{"formula": "Si–Si bond scission by HF2⁻ in water for the silicon model cluster Si(SiH3)2(OH)–SiH3", "case": "3 added explicit waters, c(etchant) = 1 mol/L, along the associative path", "xc": "DLPNO-CCSD(T)/CBS//B3LYP-D4 plus ωB97M-V/SMD solvation", "remark": "this method missed its lab check; no saddle was found, so a constrained structure stands in for it", "Gibbs energy of the second transition state relative to the separated reactants (Si-Si breaks, 25 °C) [kJ/mol]": 85.2}
{"formula": "the reaction N2H4* → 2 NH2* on Mo(110) precovered with 12.5 NH per nm²", "case": "1.12 nm² cell", "xc": "RPBE//rev-vdW-DF2", "remark": "not checked against measurements", "reaction energy (each species adsorbed separately) [eV]": -2.04}
{"formula": "Si dangling bond with mixed back-bonding (two O, one Si) near SiO2-covered Si(001), model 2", "case": "0.9 Å into the amorphous SiO2 from interface 1, total charge 0, reaction: Si-H + HCl → Si-Cl + H2", "xc": "r2SCAN meta-GGA", "remark": "one path at one site in one model; not checked against measurements", "energy of the initial state relative to the neutral passivated site alone and HCl in the gas [eV]": -0.11, "energy of the transition state relative to the neutral passivated site alone and HCl in the gas [eV]": 1.33, "energy of the final state relative to the neutral passivated site alone and HCl in the gas [eV]": -0.06, "reaction energy from separated reactants to separated products [eV]": -0.76}
{"formula": "LaSi2", "sg": "I4_1/amd", "case": "0.2 at% La above stoichiometry", "xc": "r2SCAN + dilute-defect thermodynamics", "remark": "this method missed its lab check on diffusion in compounds; a lower path may exist", "effective activation energy at 300 °C of diffusion by the La vacancy, formation plus migration (in the basal plane) [eV]": 5.59, "effective activation energy at 300 °C of diffusion by the divacancy, formation plus migration (in the basal plane) [eV]": 4.11, "effective activation energy at 300 °C of diffusion by the La interstitial, formation plus migration (in the basal plane) [eV]": 6.70, "effective activation energy at 300 °C of diffusion by the Si interstitial, formation plus migration (in the basal plane) [eV]": 4.08}
{"formula": "interstitial F in amorphous InGaZnO4 (cooling rate of 270 × 10¹² K/s)", "case": "mean over sites, Fermi level at the conduction band minimum, against ½F2", "xc": "r2SCAN meta-GGA", "remark": "a learned potential made the glass; not checked against measurements", "formation energy (charge -1) [eV]": -3.35}
{"formula": "CH3C(CH3)O* on Ni(111)", "xc": "detailed balance with unit sticking on optB88-vdW//rev-vdW-DF2", "remark": "the same calculation in rev-vdW-DF2 missed its lab check on binding energies", "log10 of the desorption rate constant in s⁻¹ (200 °C)": 9.9, "log10 of the desorption rate constant in s⁻¹ (300 °C)": 11.3, "log10 of the desorption rate constant in s⁻¹ (400 °C)": 12.3}
{"formula": "the reaction Sc(Me-amd)Cp2(g) + 3 Al(CH3CH(CH2)CH3)3(g) → Al3Sc(s) + 2 CpH(g) + 3 CH3CH(CH3)CH3(g) + 6 CH3C(CH2)CH3(g) + CH3CHNCH3(g) + HCN(g) + H2(g)", "case": "Me-amd: N,N'-dimethylacetamidinate", "xc": "r2SCAN+rVV10//rev-vdW-DF2", "remark": "this method missed its lab check, putting depositions too far uphill", "electronic reaction energy [eV]": 7.12, "reaction free energy with each gas at 1 bar (200 °C) [eV]": -0.82, "reaction free energy with each gas at 1 bar (300 °C) [eV]": -2.32, "reaction free energy with each gas at 1 bar (400 °C) [eV]": -3.80}
{"formula": "AlN", "sg": "P6_3mc", "case": "ordered alloy formed by replacing 1 out of every 8 Al atoms with Zn, WZ structure, P3m1 Al7ZnN8 cell, charge state q = 0", "xc": "DFT (PBEsol)", "mean lattice constant a (of the host's cell) [Å]": 3.123, "mean lattice constant c (of the host's cell) [Å]": 5.048}
{"formula": "H interstitial in an amorphous Ga-Zn mixed oxide (Ga:Zn = 5:1 by moles of metal)", "case": "charge state -1, H forms a hydroxyl on an O with two Ga neighbours (1.90, 2.01 Å), nearest other O 1.61 Å from H", "xc": "r2SCAN meta-GGA", "remark": "a learned potential made the glass; this method's wavenumbers just missed their lab check", "harmonic O-H stretch wavenumber [cm-1]": 2989, "O-H bond length [Å]": 1.001, "Bader charge of H [e]": 0.63}
{"formula": "SnF4(001)", "case": "reaction Sn(hfac)3* + F* → Sn vacancy + SnF(hfac)3(g) at a top Sn atom (originally bonded to 6 F), lateral cell area of 1.65 nm²", "xc": "HSE06-D3(BJ)//r2SCAN+rVV10", "remark": "not checked against measurements; a state may be metastable; crowded by its periodic images", "desorption energy of the etch product [eV]": 1.97}
{"formula": "SiC", "sg": "P63mc", "case": "B on C's site at the single Shockley stacking fault (3,1) on (0001), 4H polytype, Zhdanov numbers counted towards the Si face, charge -1, relative to its cubic site in the bulk on the polar fault's lower-energy side", "xc": "r2SCAN (VASP)", "remark": "not checked against measurements; uncertain by about 0.005 eV from the potential step across the fault", "site energy (0.9 Å from the fault's middle towards the cation face, in cubic stacking) [eV]": -0.053, "site energy (1.6 Å from the fault's middle towards the anion face, in cubic stacking) [eV]": 0.038, "site energy (3.5 Å from the fault's middle towards the cation face, in hexagonal stacking) [eV]": -0.012, "site energy (4.1 Å from the fault's middle towards the anion face, in hexagonal stacking) [eV]": 0.083, "site energy (14.2 Å from the fault's middle towards the anion face, in hexagonal stacking) [eV]": 0.085}
{"formula": "clean (110) facet of W", "case": "(diisopropylamino)silane adsorbed on a full inhibitor layer of butanethiol (bound by BuSH → C4H9* + S* + ½ H2; 2.7 per nm²), lateral cell area: 1.48 nm²", "xc": "r2SCAN+rVV10", "remark": "not checked against measurements; the inhibitors move aside, over an unknown barrier", "molecular adsorption energy (negative if bound) [eV]": -1.41}
{"formula": "addition reaction WOF4 + H2 → WH(OH)F4 in the gas phase", "xc": "ωB97X-D3(BJ)", "Hirshfeld charge on the W in the first reactant [e]": 1.01, "H-H distance (reacting bond in the second reactant) [Å]": 0.76, "H-H Mayer bond order (reacting bond in the second reactant)": 1.00}
{"formula": "monoclinic ZrO2", "sg": "P2_1/c", "case": "Hg replacing Zr, total spin moment of 0 μB in the +2 charge state and 1 μB in the +1 charge state", "xc": "HSE06 hybrid DFT", "remark": "the host also self-traps holes; such barriers missed their lab check, and real ones can be far lower", "classical capture barrier from the configuration-coordinate curves (hole capture at charge +1) [eV]": 0.03, "Marcus capture barrier (hole capture at charge +1) [eV]": 0.04}
{"formula": "non-polar orthorhombic (Pbcn) HfO2 with Mo on 6.25% of the cation sites and charge-compensating vacancies on 3.12% of the cation sites", "case": "fully relaxed, single Hf29Mo2O64 SQS", "xc": "r2SCAN+rVV10", "effective coordination number of Mo": 5.1, "mean bond length of Mo [Å]": 1.879, "effective coordination number of Hf": 5.8, "mean bond length of Hf [Å]": 2.083, "effective coordination number of O": 2.8, "mean bond length of O [Å]": 2.061}
{"formula": "decomposition of adsorbed NH2NH to adsorbed NH2 and adsorbed NH on the Ru(10-11) surface", "xc": "harmonic transition-state theory on rev-vdW-DF2", "remark": "this method missed its lab check on barriers", "log10 of the forward rate constant in s⁻¹ (200 °C)": 8.9, "log10 of the forward rate constant in s⁻¹ (300 °C)": 9.7, "log10 of the forward rate constant in s⁻¹ (400 °C)": 10.3, "log10 of the backward rate constant in s⁻¹ (300 °C, per site at unit coverages)": -7.4}